r²SCAN+rVV10 with HSE06 band edges run on Cs2 Ni3 S4 (P63/mmc), O-on-S substitution (OS), 4e position (0, 0, 0.15), grown under conditions most conducive to this defect finished: formation energy with Fermi level in mid gap = 0.78 eV